Crystal	Symmetry	Case	Theory	Remark	A_iso(¹¹⁵In) [MHz]	¹¹⁵In anisotropic HF coupling A_aniso (A∥ = A_iso + 2A_aniso) [MHz]
InGaZnO4	P2/m, monoclinic	H–vacancy complex (H_i–V_Zn), Ga and Zn ordered in rows, charge 0, spin 1/2, about C1 symmetry, nucleus: In with 6 O at 2.14 to 2.24 Å, 3.08 Å from the atom with the most spin	r2SCAN on HSE06 geometries	this charge is never the stable one; the isotropic part lacks core polarization	-17.9	-0.69
bixbyite In2O3	-	Si–N complex (Si_In–N_O), charge +3, spin 1/2, on the In site with 6 O at a mean 2.19 Å, about C1 symmetry, nucleus: In with 6 O at 2.12 to 2.31 Å, 3.21 Å from the atom with the most spin	PBEsol on HSE06 geometries	the isotropic part lacks core polarization	118	7.80